DFT results

With DFT-PBE, we obtain for a (101) film of Al2Cu (about 10 Å thick) a D(E) averaged from about 0.2 eV below to about 0.2 eV above E_F of 0.406 states/eV per atom.
With WC, we obtain for the (110) surface of HfTaSi (space group Fmmm) (4.5 Å film) a D(E) averaged from about 0.2 eV below to about 0.2 eV above E_F of 0.748 states/eV per atom.
With DFT-PBE, we obtain for the (010) surface of PtPdSi2 (space group Pmc21) (12.2 Å film) a D(E) averaged from about 0.2 eV below to about 0.2 eV above E_F of 0.447 states/eV per atom.
With r²SCAN+D3(BJ), we obtain for yttrium monochloride (YCl) (space group No. 166) a D(E) averaged from about 0.2 eV below to about 0.2 eV above E_F of 1.810 states/eV per atom and a mean Fermi speed of 0.958 10⁵ m/s.
With r²SCAN+SOC, we obtain for N2NbTa (11-20) (space group No. 187) (4.4 Å slab) a D(E) averaged from about 0.2 eV below to about 0.2 eV above E_F of 0.601 states/eV per atom.
Calculations on Heusler Co2MnSi (110) (7.9 Å slab) with DFT-PBEsol yield a D(E) averaged from about 0.2 eV below to about 0.2 eV above E_F of 0.695 states/eV per atom, a spin polarization near E_F of 15.49 % and a maximum atom-resolved spin moment of 3.356 Bohr magnetons.
Calculations on rock-salt zirconium nitride (001) (space group No. 225) (11.4 Å slab) with DFT-PBE yield a D(E) averaged from about 0.2 eV below to about 0.2 eV above E_F of 0.342 states/eV per atom.
Calculations on a 2D sheet of CuO2Sn (space group No. 99) (1 ML) with r²SCAN+D3(BJ) yield a D(E) averaged from about 0.2 eV below to about 0.2 eV above E_F of 0.211 states/eV per atom.
Calculations on CSTa2 (space group No. 166) with DFT-PBE yield a D(E) averaged from about 0.2 eV below to about 0.2 eV above E_F of 0.323 states/eV per atom and a mean Fermi speed of 5.745 10⁵ m/s.
Calculations on C4Hf2MoTi (010) (space group No. 12) (6.3 Å slab) with DFT-PBE yield a D(E) averaged from about 0.2 eV below to about 0.2 eV above E_F of 0.396 states/eV per atom.
With DFT (LDA), we obtain for the (100) surface of NbWO4 (space group Cmmm) (13.9 Å film) a D(E) averaged from about 0.2 eV below to about 0.2 eV above E_F of 0.511 states/eV per atom.
With RPBE, we obtain for a (11-20) film of VN (about 8 Å thick) (remark: doubtful) a D(E) averaged from about 0.2 eV below to about 0.2 eV above E_F of 0.606 states/eV per atom.
Calculations on a slab cut parallel to the (001) plane of cobalt monophosphide (CoP) (thickness ~11 Å, As replacing the outermost P atoms) with optB88-vdW yield a D(E) averaged from about 0.2 eV below to about 0.2 eV above E_F of 0.461 states/eV per atom.
With DFT-PBE, we obtain for GePtSiTi (100) (space group No. 31) (5.5 Å slab) a D(E) averaged from about 0.2 eV below to about 0.2 eV above E_F of 0.829 states/eV per atom.
With DFT-r2SCAN, we obtain for a slab cut parallel to the (100) plane of Ag3Pd (thickness ~10 Å, Mg replacing the outermost Pd atoms) a D(E) averaged from about 0.2 eV below to about 0.2 eV above E_F of 0.350 states/eV per atom.
Calculations on the (100) surface of InGa2Bi3 (space group I-4m2) (9.3 Å film) with DFT-PBE (remark: doubtful) yield a D(E) averaged from about 0.2 eV below to about 0.2 eV above E_F of 0.063 states/eV per atom.
Calculations on HfSi2Zr (100) (space group No. 31) (5.6 Å slab) with DFT-PBEsol (remark: doubtful) yield a D(E) averaged from about 0.2 eV below to about 0.2 eV above E_F of 0.384 states/eV per atom.
Calculations on Mn3Sn (0001) (space group No. 194) (4.2 Å slab) with DFT-PBE yield a D(E) averaged from about 0.2 eV below to about 0.2 eV above E_F of 1.253 states/eV per atom, a spin polarization near E_F of 14.39 % and a maximum atom-resolved spin moment of 3.041 Bohr magnetons.
Calculations on Ga3Zr (100) (space group No. 139) (3.9 Å slab) with DFT-PBEsol yield a D(E) averaged from about 0.2 eV below to about 0.2 eV above E_F of 0.731 states/eV per atom.
Calculations on FeNi (10-10) (space group No. 166) (5.8 Å slab) with DFT-PBE yield a D(E) averaged from about 0.2 eV below to about 0.2 eV above E_F of 1.149 states/eV per atom, a spin polarization near E_F of -72.54 % and a maximum atom-resolved spin moment of 2.904 Bohr magnetons.
With DFT (LDA), we obtain for a 2D sheet of GaSeTeTl (space group No. 160) (2 monolayers) a D(E) averaged from about 0.2 eV below to about 0.2 eV above E_F of 0.122 states/eV per atom.
Calculations on a slab cut parallel to the (0001) plane of Mg3Sn (thickness ~13 Å, Cd replacing the outermost Mg atoms) with PW91 yield a D(E) averaged from about 0.2 eV below to about 0.2 eV above E_F of 0.331 states/eV per atom.
Calculations on AsCsFe2Si (100) (space group No. 107) (5.5 Å slab) with DFT-PBE yield a D(E) averaged from about 0.2 eV below to about 0.2 eV above E_F of 0.444 states/eV per atom, a spin polarization near E_F of -15.53 % and a maximum atom-resolved spin moment of 2.448 Bohr magnetons.
With DFT-PBEsol, we obtain for Ag2Pd (space group No. 12) a D(E) averaged from about 0.2 eV below to about 0.2 eV above E_F of 0.318 states/eV per atom.